Simulation summary

At the DFT-PBEsol level, Cl₆Cs₂NaSm (space group Fm3̄m) (P = 6 GPa) shows a density of states within about 0.2 eV of the Fermi level of 1.068 states/eV per atom, a spin polarisation near the Fermi level of 100 % and a largest spin moment on one atom of 5.021 μB.

At the DFT (LDA) level, In₂O₄SiZn (space group C2/m) shows a density of states within about 0.2 eV of the Fermi level of 0.036 states/eV per atom.

According to HSE12s, YAg2Ga2 (space group I4/mmm) has a density of states within about 0.2 eV of the Fermi level of 0.416 states/eV per atom.

According to DFT-HSE06, Ba₃C (space group Cmme) has a density of states within about 0.2 eV of the Fermi level of 1.186 states/eV per atom.

According to DFT (LDA), S₄Sn₃Te₂ (space group P3̄m1) (in the unit cell of Ti₃S₄Te₂) has a density of states within about 0.2 eV of the Fermi level of 0.402 states/eV per atom.

According to DFT-r2SCAN, TaMoC2 (space group P-6m2) (+2.25% shear strain between [0001] and [11-20]) has a density of states within about 0.2 eV of the Fermi level of 0.502 states/eV per atom, a mean Fermi velocity of 3.757 10⁵ m/s, an energy relative to the unstrained cell of 2.722 meV/atom and a shear stress of 3.546 GPa.

According to vdW-DF3-opt2, Al₂CIn (space group R3̄m) has a density of states within about 0.2 eV of the Fermi level of 0.135 states/eV per atom.

At the BEEF-vdW level, AuBi₄Pd₅ (space group Immm) (P = 2 GPa) shows a density of states within about 0.2 eV of the Fermi level of 0.471 states/eV per atom.